First-principles data

* Hg7InS6Cl5 (No. 2), structure relaxed with r2SCAN+rVV10: HISS calculated least direct gap 3.00 eV